{"compound": "Pt2Al3", "space_group": "P-3m1", "system": "freestanding 1.9-nm-thick (10-10)-oriented thin film, 16 atomic layers, Al-terminated on both sides, T = 300 K, transport along [1-210]", "method": "PBEsol + non-self-consistent spin-orbit coupling on rescaled r²SCAN geometries", "remark": "not checked against measurements", "G_ball/W (ΔE_F = -0.2 eV) [G₀/nm]": 10.8, "G_ball/W (ΔE_F = -0.1 eV) [G₀/nm]": 10.1, "G_ball/W (ΔE_F = +0.1 eV) [G₀/nm]": 8.77, "G_ball/W (ΔE_F = +0.2 eV) [G₀/nm]": 8.57}
{"compound": "interstitial Ni atom in organosilicate glass (SiCOH) with CH3:Si = 1:1", "system": "charge state 0, ground-state site in each structural model, averaged over models", "method": "r²SCAN", "remark": "this method missed its lab check; the glass is a bond-switching model", "nearest-neighbor distance of Ni [angstrom]": 1.72}
{"compound": "F diffusion into the Co/Si-terminated CoSi2(110) surface", "system": "fluorine at 1.2 atoms per nm², moving from its lowest energy minimum at depths up to 2.15 Å to its lowest at depths of 2.15 to 4.3 Å", "method": "RPBE on rescaled rev-vdW-DF2 geometries", "remark": "not checked against measurements; not the effective barrier, as the route passes a lower minimum that would trap the atom", "energy of the saddle point relative to the starting site, without zero-point energy [eV]": 0.22}
{"compound": "C_i near the interface of nitrided SiO2 with polar-face 4H-SiC", "system": "5.6 Å into the amorphous SiO2 from interface 1, the Si face, (0001), of 4H-SiC against nitrided SiO2, bonded to 1 O + 1 Si at charge +2, bonded to 1 O + 2 Si at charge -1", "method": "HSE06", "remark": "one site in one model; shallow levels aren't counted; includes a wider rearrangement of the stack", "thermodynamically stable charge state over the entire 4H-SiC band gap [e]": 0.00}